First-principles data

Q: What does r²SCAN give for Ca2Mg3InZn4 (space group C222) (remark: doubtful)?
A: The energy of mixing ΔE_mix (reference states: CaMg2Zn2 and CaIn2Zn2, both in space group I4/mmm) is -17.31 meV atom⁻¹.